DFT results

crystal & case & method & remark & bond distance of the new Ta-N bond in the product state [angstrom] \\
\hline
θ-TaN(0001) capped by a complete NH layer in place of the next N plane & reaction N-H* + Ta(NtBu)(NEtMe)3 → N-Ta(NtBu)(NEtMe)2* + HNEtMe (first ligand exchange), 0.89 nm² surface cell & r2SCAN+rVV10 & its electronic state is in doubt & 2.49 \\